Simulation summary

| compound | symmetry | case | functional | remark | result |
|---|---|---|---|---|---|
| reaction 2 Co(acac)2(g) + 7 SiCl4(g) → Co2Si(s) + 6 SiCl2(g) + 6 C2H2(g) + 8 CO(g) + 16 HCl(g) | - | acac: acetylacetonate | optB88-vdW//rev-vdW-DF2 | this method missed its lab check, putting depositions too far uphill | ΔEel for the reaction 45.71 eV; Gibbs reaction energy at 200 °C, all gases at 1 bar each 22.30 eV; Gibbs reaction energy at 300 °C, all gases at 1 bar each 18.06 eV; Gibbs reaction energy at 400 °C, all gases at 1 bar each 13.82 eV |
| TiC | Fm-3m, #225 | vacancy-assisted scandium migration, substitutional on the Ti site, paired with V_Ti | optB86b-vdW on r2SCAN geometries | not checked against measurements | solute–vacancy binding energy (positive = attractive) 0.41 eV |
| W substituting for Al at the coincidence interface of Al-terminated θ-CuAl2(001) with O-terminated α-quartz SiO2(0001) | - | substituting on the most compressed Al site, one solute atom per 1.08 nm², matched at 3:5 surface cells, rotated by 15°, SiO2 strained by 3.5% and -0.4% | r²SCAN | not checked against measurements; an idealized interface, with no sites tried inside the SiO2; the partner has distorted | segregation energy relative to a substitutional site in bulk CuAl2 (negative = favorable segregation) 0.62 eV |
| α-quartz SiO2 | P3221 | C on Si's site next to a vacancy of O, net spin 1 μB at charge +1 and 0 μB at charge 0, in a metastable form at charge +1 | r2SCAN + one-dimensional multiphonon theory with HSE06 coupling | one charge is never the lowest (negative U); one vibration describes it poorly; from an extrapolated curve; such values missed their lab check badly, and real capture can be far faster | direct non-radiative multiphonon capture cross-section for holes at 300 K, defect initially in charge state 0 2.4e-15 cm² |
| amorphous Ga-Zn oxide (Ga:Zn = 1:5) | - | O atom (bonded to 2 Ga and 2 Zn; 3.23 Å from the defect) at an O vacancy holding one H (charge -1; as H on metal; the missing O was bonded to 4 Zn; nearest metals Zn at 1.6 Å, Zn at 1.7 Å, Zn at 1.7 Å, Zn at 2.2 Å and Zn at 3.5 Å) | r²SCAN | such values missed their lab check; a learned potential made the glass; metals trap two of the electrons, and in HSE06 such forms are almost never as stable as charge +1 | ¹⁷O quadrupolar coupling constant C_Q 2.40 MHz; quadrupolar asymmetry 0.78 |
| cubic Y2O3 | Ia-3, #206 | oxygen–oxygen complex (O_i–O_i), charge -2, C1 symmetry, local vibrational mode: the highest of 4, mainly a stretch of O-O | PBEsol at r2SCAN's lattice | its lab check passed, but had no case like this | harmonic vibrational frequency 891 1/cm |
| alpha-quartz GeO2 | P3121, #152 | aluminum–phosphorus complex (Al_Ge–P_Ge), charge +1, spin 1/2, about C1 symmetry, nucleus: Ge with 4 O at 1.72 to 1.83 Å, 1.83 Å from the atom with the most spin | HSE | HSE06, which gave the structure, may spread the hole too far; the isotropic part lacks core polarization | germanium-73 hyperfine tensor eigenvalue closest to zero 12.6 MHz; ⁷³Ge hyperfine principal value A2 (ordered by magnitude) 13.0 MHz; ⁷³Ge principal hyperfine coupling constant (largest in magnitude) 13.9 MHz |
| monoclinic HfO2 | - | lanthanum–tungsten complex (La_Hf–W_Hf), charge +2, spin 1/2, about C1 symmetry, nucleus: W with 7 O at 1.83 to 2.23 Å, part of the defect, 4.6 Å from the atom with the most spin | DD-PBE0 on HSE06 geometries | transition-metal guests' couplings missed their lab check; the PAW potential made test molecules' isotropic parts too large; the isotropic part lacks core polarization | ¹⁸³W isotropic hyperfine coupling constant -0.13 MHz |
| InGaZnO4 | P2/m, #10 | nitrogen–zinc complex (N_O–Zn_Ga), cation-ordered cell, O site with 2 Ga + 2 Zn neighbours and average bond length 2.03 Å, M = 1 μB at charge -1, M = 0 μB at charge -2 | HSE | the pair isn't bound at some charges | (2-/-) level relative to the valence band maximum 2.64 eV; (2-/-) level's depth below the conduction band minimum 0.38 eV |
| monoclinic ZrO2 | P21/c | C on O's site next to Hf on Zr's site, charge +3, spin 1/2, on the O site with 3 Zr at a mean 2.09 Å, about C1 symmetry, nucleus: O with 1 C at 1.38 Å and 2 Zr at 2.21 to 2.22 Å, 1.38 Å from the atom with the most spin | PBEsol on HSE06 geometries | - | a_iso(¹⁷O) -4.11 MHz; ¹⁷O dipolar hyperfine coupling T (A∥ = a_iso + 2T) -18.0 MHz; oxygen-17 quadrupole coupling constant (QCC) -6.67 MHz; net unpaired spin inside the atomic Voronoi polyhedron 0.111 electrons |
| gas-phase abstraction Ru(C2H5)Cp(CO)2 + Cl → Ru(CH3CH)Cp(CO)2 + HCl | - | - | PBE0-D3(BJ) on a saddle from the learned potential OrbMol-v2 | not checked against measurements; DFT didn't confirm this saddle | saddle-point electronic energy relative to the reactant asymptote on the doublet potential energy surface -73.3 kJ mol⁻¹ |
| bare Ta(110) surface | - | surface Ta atom (bonded to 10 Ta, and to Mo and 2 Cl of the adsorbate; level with the adsorbate-free surface's top heavy atom; one of 2 alike) beside intact adsorbed MoCl5, coverage = 0.81/nm2 | r2SCAN+rVV10 | at best metastable, as a reacted form is lower | smallest bond length d(Ta–Ta) 2.75 Å; longest Ta-Ta bond distance 3.54 Å; Ta–Mo bond length to the adsorbate 2.62 Å; Ta–Cl bond length to the adsorbate 2.73 Å |
| F_O in amorphous In-Ga-Zn-O (In:Ga:Zn = 3:2:1) | - | O site, original bond lengths Ga–O 1.87 Å, Zn–O 2.04 and 2.09 Å, In–O 2.10 Å | HSE | a learned potential made the glass; not checked against measurements; one site in one model; one of its charges may have a lower form; includes a lasting rearrangement of the glass | (-/+) level's depth below the conduction band minimum -1.12 eV |
| cubic Sc2O3 | Ia-3, #206 | molybdenum-for-scandium substitution (Mo_Sc), Wyckoff 8a site, 6-fold coordinated by O, mean neighbour distance 2.12 Å | DD-RSH-CAM | less sure for a partly filled d or f shell; a charge may not be stable; the host's gap may be too wide | (2-/-) level relative to the valence band maximum 7.00 eV; (2-/-) level's depth below the conduction band minimum 0.27 eV; (3-/2-) level relative to the valence band maximum 7.03 eV; (3-/2-) level's depth below the conduction band minimum 0.25 eV |
| amorphous Si3N4 at surface coverages of 4.3 nm⁻² for NH2 and 4.3 nm⁻² for NH | - | band of the antisymmetric N-H stretch of hydrogen-bonded NH2 bonded to Si (one mode per cell) at the reacting site before the step N-H* + Hf(NMe2)4 → N-Hf(NMe2)3* + HNMe2, simulation cell of 1.2 nm² | GGA-PBEsol | one small patch, and a learned potential made the glass | average length of the stretching bonds 1.019 Å |
| amorphous In-Zn oxide (In:Zn = 2:1) | - | Zn atom (bonded to 4 O; 3.48 Å from the defect) at interstitial H (charge -1; as H on metal; nearest metals In at 1.8 Å, In at 1.9 Å, Zn at 2.6 Å, In at 3.2 Å and Zn at 3.5 Å) | LAK on r2SCAN geometries | such values missed their lab check; a learned potential made the glass; usually not the lowest form at this charge | ⁶⁷Zn quadrupole coupling constant (C_Q) -13.2 MHz |
| S vacancy plus H close to the interface between amorphous Al2O3 and a MoS2 monolayer | - | 1.5 Å inside the MoS2 monolayer, measured from interface 1 | HSE06+D3(BJ) | one site in one model; shallow levels aren't counted; the passivant doesn't stay bonded at the defect; its depth differs with its charge | stable charge q (EF at the ML MoS2 VBM) 1 e; thermodynamically stable charge state q at EF = Ec of monolayer MoS2 -1 e |
| a bilayer of α-In2Se3-type Al2Te3 (fourfold side down) on α-In2Se3-type Al2Te3 (fourfold side up) sliding from AcBbA BcCaB to AcBbA CaAbC stacking | - | sites lettered from the bottom, anions in capitals | DFT-LDA | the same calculation in r2SCAN+rVV10 missed its lab check | shear DW width (FK model) 4.01 nm |
| diamond(100)-(2×1) with F on both atoms of every dimer, one each | - | etch step H(g) → H (on its neighbour C), with the surface's C-C parted (the first reaction of H• near the C-C back bond of (*C)2(*CF)CF), cell area 1.01 nm² | ωB97M-V//r2SCAN+rVV10 with a CCSD(T) cluster correction | this method missed its lab check on barriers; a higher saddle may lie on the way; another bond may react more easily; semilocal DFT tends to lower or remove radicals' barriers | ΔE‡ relative to the adsorbed state 1.70 eV; ETS − E_separated reactants 1.69 eV; backward reaction barrier 0.95 eV |
| Ti2AlN | P63/mmc, #194 | vacancy-assisted bismuth migration, substitutional on the Al site, paired with V_Al | PBEsol on r2SCAN geometries | the same calculation in r2SCAN missed its lab check | Q at fixed vacancy concentration 0.32 eV |
| amorphous In-Ga-Zn-O (In:Ga:Zn = 1:4:1) | - | Ga atom (bonded to 4 O; 3.24 Å from the defect) at an O vacancy holding two H (charge +2; as one H on metal and a hydroxyl; the missing O was bonded to 3 Ga and 1 Zn; nearest metals Ga at 1.8 Å, Ga at 2.0 Å, Ga at 2.4 Å, Zn at 2.7 Å and Ga at 3.5 Å) | r²SCAN | such values missed their lab check; a learned potential made the glass | ⁷¹Ga C_Q 9.0 MHz; quadrupolar asymmetry 0.76 |
| vacancy-compensated Sr-doped Pca2₁ Hf0.5Zr0.5O2, Sr on 3.12% of cation sites and vacancies on 1.56% of O sites | - | (111) film with εxx = εyy = +2% in the film plane, one Zr16Hf15SrO63 SQS supercell, all polar units switched together via the tetragonal phase | r2SCAN+rVV10 | the tetragonal structure is no minimum here, so the path may pass by others | average relative displacement of anions and cations on polarization reversal 0.468 Å; effective charge of an anion over its travel -1.96 e |
| the gas-phase protolysis NbCl5 + CH3C(O)OH → Nb(CH3C(O)O)Cl4 + HCl | - | - | ωB97M-V//ωB97X-D3(BJ) | this method missed its lab check on transition metals' reaction enthalpies | ΔH of reaction at 298 K -34.6 kJ mol⁻¹; reaction Gibbs energy ΔrG at 100 °C and 1 bar -24.9 kJ mol⁻¹; reaction Gibbs energy ΔrG at 200 °C and 1 bar -22.2 kJ mol⁻¹; reaction Gibbs energy ΔrG at 300 °C and 1 bar -19.7 kJ mol⁻¹; reaction Gibbs energy ΔrG at 400 °C and 1 bar -17.2 kJ mol⁻¹ |
| polar orthorhombic (Pca21) ZrO2 with Nd on 6.25% of the cation sites and compensating vacancies on 1.56% of the O sites | - | clamped to the polar phase's (001) plane at -2% biaxial strain, in its own lowest orientation, one quasi-random Zr30Nd2O63 cell | r2SCAN+rVV10 | - | cell volume normalised by the number of cation sites 34.36 Å³; average in-plane normal stress, (σ1 + σ2)/2, tension positive -1.0 GPa |
| non-crystalline Ta2O5 carrying 4.7 OH per nm² of surface | - | Cl atom (in Cl3Ta; bonded to Ta; accepting an H bond from O; one of 3 alike) of the adsorbed product of the step O-H* + O-TaCl4* → (O)2TaCl3* + HCl (earlier: TaCl5 binds at O-H and loses Cl as HCl), coverage = 0.79/nm2 | PBEsol ΔSCF on r2SCAN+rVV10 geometries | its lab check passed, but had no case like this; one small patch, and a learned potential made the glass; the surface is metastable, as it has a lower form; the product may have lower forms | Cl 2p3/2 core ionization energy (relative to the vacuum level of the surface with no adsorbate, calibrated using one experimental peak) 202.61 eV |
| amorphous In-Ga-Zn-O (In:Ga:Zn = 5:1:3) | - | 40 In atoms, melt-quench model no. 5, without defects | r²SCAN | not checked against measurements; a learned potential made the glass | σ of the initial-state In 1s CLS over atoms 0.25 eV; initial-state min(EB) − ⟨EB⟩ for In 1s -0.47 eV; maximum initial-state In 1s CLS (site BE minus the atoms' mean BE) 0.64 eV |
| (001)-(2×1) surface of Ge, clean away from the reaction site | - | reaction I* + H* → HI(g) (recombinative desorption) at the two atoms of one dimer (Ge-I and Ge-H), surface supercell of 2.56 nm² | rev-vdW-DF2//r2SCAN+rVV10 | not checked against measurements | reaction energy with products at infinite separation 1.86 eV |
| P_Al at the coincidence-site-lattice interface between Al-terminated θ-CuAl2(001) and Ta-terminated WC-type TaN(0001) | - | substituting at the most open Al lattice site, areal density one solute per 1.08 nm², 3:15 cell matching, rotation angle 15°, TaN in-plane strains of 0.1% and -3.7% | r²SCAN | not checked against measurements; an idealized interface, with no sites tried inside the TaN | segregation energy relative to a substitutional site in bulk CuAl2 (negative = favorable segregation) -0.45 eV |
| surface reaction SiHBr3_ads → SiHBr2_ads + Br_ads on single-crystal W(110) | - | - | harmonic transition-state theory on RPBE//rev-vdW-DF2 | it probably has a faster way to split; the reactant is unbound in this method, so this means little | base-10 logarithm of the forward reaction rate constant in s⁻¹ at 200 °C 12.2; base-10 logarithm of the forward reaction rate constant in s⁻¹ at 300 °C 12.3; base-10 logarithm of the forward reaction rate constant in s⁻¹ at 400 °C 12.4 |
| Ni(CH2CHCH2)2 on Si-terminated NiSi2(111) with a preadsorbed CH2CHCH2 density of 5.2 × 10¹⁴ cm⁻² | - | A = 1.15 nm² | rev-vdW-DF2 | the surface itself rearranges; it may split as it lands; the layer has a lower arrangement that the search missed; the search may have missed a lower arrangement of the layer | adsorbate net charge from Bader charge analysis 0.01 e; adsorption-induced work function shift Δφ -0.10 eV; highest harmonic vibrational frequency of the adsorbate 3109 1/cm |
| HfSiO4 | I41/amd | P on Si's site next to Ti on Hf's site, charge -1, Cs symmetry | HSE06 at r2SCAN's lattice | - | average distance between the defect P atom and 4 neighboring O atoms 1.535 Å |
| CdTe | - | rhenium-for-cadmium substitution (Re_Cd), spin magnetic moments of 4 and 5 μB in charge states +1 and 0, respectively, metastable in charge state +1 | HISS | such values missed their lab check | vertical emission energy for recombination of a conduction band electron with the defect in charge state +1 0.91 eV; vertical optical ionization energy, electron to the conduction band, initial charge state 0 1.62 eV; vertical luminescence energy for valence-band hole capture, initial defect charge 0 0.23 eV; E_opt (vertical), hole photoionization to the valence band from charge +1 0.94 eV |